First-principles data

## interface-adjacent H interstitial in the Al2O3/GaN(0001) heterostructure, 0.8 Å into the GaN from interface 2, the N face, (000-1), of GaN against Al2O3, bonded to 1 N at charge +1, bonded to 3 Al at charge -1
TASK results
remark: one site in one model; its depth differs with its charge; the same calculation in HSE06 missed its lab check
thermodynamic charge transition level ε(+1/-1) referenced to the GaN valence band maximum: 2.38 eV

## an O vacancy near the interface of SiO2 on GaN(1-100), 5.4 Å into the amorphous SiO2 from interface 2, at a site bonded to 2 Si
r²SCAN results
remark: one site in one model; the same calculation in HSE06 missed its lab check
thermodynamic charge transition level ε(+2/0) referenced to the GaN valence band maximum: 0.11 eV